Within DFT (r2SCAN), the (001) surface of Hg2Cd2ZnSe5 (I-4m2) (remark: may be polar) is found to have an E_surf of 1.19 J m-2.

Within r2SCAN+rVV10, the double perovskite Ba2CaMoO6(210) surface is found to have an E_surf of 1.23 J m-2.

the orthorhombic rubidium zinc sulfide Rb2Zn3S4(001) surface (Ibam) was studied in DFT (r2SCAN), where its E_surf equals 0.31 J m-2.

the orthorhombic Ag-Bi compound AgBi3(141) surface (Imm2) was studied in r2SCAN+rVV10, where its E_surf equals 0.48 J m-2.

the tetragonal Hf-Pt compound HfPt8(211) surface (I4/mmm) was studied in DFT (r2SCAN), where its E_surf equals 2.11 J m-2.

The (010) surface of WAl4 (Cm) was studied in DFT (r2SCAN), where its E_surf equals 1.61 J m-2.

Within DFT (r2SCAN), the rhombohedral Ba-Pd compound Ba2Pd17(11-23) surface (R-3m) is found to have an E_surf of 1.33 J m-2.

Within DFT (r2SCAN), the monoclinic Fe-Ni compound Fe8Ni(40-1) surface (C2/m) is found to have an E_surf of 2.61 J m-2.

Within DFT (r2SCAN), the monoclinic titanium indium nitride Ti4InN(10-1) surface (C2/m) is found to have an E_surf of 1.86 J m-2.

the tetragonal Sc-Co-Zn compound Sc2CoZn(001) surface (P4/mmm) was studied in DFT (r2SCAN), where its E_surf equals 1.46 J m-2.

Within DFT (r2SCAN), the tetragonal strontium calcium indium nitride Sr2Ca2In2N(101) surface (I4_1/amd) is found to have an E_surf of 0.68 J m-2.

Within DFT (r2SCAN), the monoclinic strontium indium fluoride Sr2InF7(120) surface (P2_1/c) (remark: perhaps lowered by a distortion) is found to have an E_surf of 0.60 J m-2.

the monoclinic radium yttrium oxide Ra5YO6(111) surface (C2/m) was studied in DFT (r2SCAN), where its E_surf equals 0.32 J m-2.

Within DFT (r2SCAN), the monoclinic Ti-V-W compound TiV4W(110) surface (C2/m) is found to have an E_surf of 2.83 J m-2.

Within DFT (PBEsol), the cubic sodium boride NaB6(111) surface (Pm-3m) is found to have an E_surf of 1.63 J m-2.

Within DFT (r2SCAN), the orthorhombic zirconium copper nitride Zr3CuN(130) surface (Cmcm) is found to have an E_surf of 1.83 J m-2.

Within DFT (r2SCAN), the (331) surface of Zr5N2 (C2/c) is found to have an E_surf of 2.08 J m-2.

Within r2SCAN+rVV10, the orthorhombic potassium metaplumbate(311) surface (Cmc2_1) is found to have an E_surf of 0.64 J m-2.

the trigonal C2 Gd1 K1 O6(10-13) surface (P3m1) was studied in DFT (r2SCAN) (remark: perhaps lowered by a distortion), where its E_surf equals 0.27 J m-2.

Within DFT (r2SCAN), the cubic titanium antimonide Ti4Sb3(321) surface (I-43d) is found to have an E_surf of 1.24 J m-2.

Within r2SCAN+rVV10, the (010) surface of Na2Zn2S3 (C2/c) is found to have an E_surf of 0.48 J m-2.

Within r2SCAN+rVV10, the tetragonal lead actinium telluride PbAc4Te3(105) surface (I4/mmm) is found to have an E_surf of 0.79 J m-2.

Within r2SCAN+rVV10, the hexagonal yttrium gallium nitride Y4GaN3(10-12) surface (P6_3/mmc) is found to have an E_surf of 1.67 J m-2.

Within r2SCAN+rVV10, the (10-10) surface of Ba3MgSb2O9 (P63/mmc) is found to have an E_surf of 1.27 J m-2.